DFT results

Compound; System; Method; Remark; Result
F-43m InP containing 6.1×10²⁰ cm⁻³ of Ga_In defects (3.12% of In sites); periodic array of neutral dopants, at the undoped r2SCAN+rVV10 lattice, no spin-orbit coupling; HSE06 on r2SCAN geometries; not checked against measurements; impurity potential seen by electrons 0.90 eV from EC at a crystal momentum transfer of 0.93 Å⁻¹ (rms matrix element × V_cell) 63 eV Å³
substitutionally doped 2H-WSe2 (P63/mmc, Te on Se, site fraction 6.25%, N_Te = 2.0×10²¹ cm⁻³); bulk layered crystal, periodic array of neutral dopants, at the undoped r2SCAN+rVV10 lattice, no spin-orbit coupling; r2SCAN on r2SCAN+rVV10 geometries; not checked against measurements; impurity potential seen by electrons 0.03 eV from EC at a crystal momentum transfer of 1.10 Å⁻¹ (rms matrix element × V_cell) 12 eV Å³
InP (F-43m) with Tl on 3.12% of the In sites (6.1×10²⁰ cm⁻³); periodic array of neutral dopants, at the undoped r2SCAN+rVV10 lattice, no spin-orbit coupling; HSE06 on r2SCAN geometries; not checked against measurements; impurity potential seen by electrons 0.90 eV from EC at a crystal momentum transfer of 0.93 Å⁻¹ (rms matrix element × V_cell) 68 eV Å³
F-43m GaP containing 3.9×10²⁰ cm⁻³ of O_P defects (1.56% of P sites); periodic array of neutral dopants, at the undoped r2SCAN lattice, no spin-orbit coupling; r2SCAN meta-GGA; not checked against measurements; impurity potential seen by electrons 0.03 eV from EC at a crystal momentum transfer of 1.15 Å⁻¹ (rms matrix element × V_cell) 37 eV Å³
F-43m CdTe containing 9.0×10²⁰ cm⁻³ of Br_Te defects (6.25% of Te sites); periodic array of neutral dopants, at the undoped r2SCAN+rVV10 lattice, no spin-orbit coupling; TASK on r2SCAN geometries; not checked against measurements; impurity potential seen by electrons 1.06 eV from EC at a crystal momentum transfer of 0.96 Å⁻¹ (rms matrix element × V_cell) 68 eV Å³
rutile GeO2 (P42/mnm) doped with H on 1.04% of the O sites (7.5×10²⁰ cm⁻³); periodic array of neutral dopants, at the undoped r2SCAN lattice, no spin-orbit coupling; r2SCAN meta-GGA; not checked against measurements; impurity potential seen by electrons 1.07 eV from EC at a crystal momentum transfer of 0.62 Å⁻¹ (rms matrix element × V_cell) 220 eV Å³
F-43m GaP containing 3.9×10²⁰ cm⁻³ of Te_P defects (1.56% of P sites); periodic array of neutral dopants, at the undoped r2SCAN lattice, no spin-orbit coupling; LAK on r2SCAN geometries; not checked against measurements; impurity potential seen by electrons 0.03 eV from EC at a crystal momentum transfer of 1.15 Å⁻¹ (rms matrix element × V_cell) 120 eV Å³
MgZnO2 in space group Pmc2₁ doped to 1.3×10²¹ cm⁻³ with Zr on the Mg sublattice (6.25% of sites); ordered alloy, periodic array of neutral dopants, at the undoped r2SCAN lattice, no spin-orbit coupling; LAK on r2SCAN geometries; not checked against measurements; impurity potential seen by electrons 1.26 eV from EC at a crystal momentum transfer of 0.74 Å⁻¹ (rms matrix element × V_cell) 44 eV Å³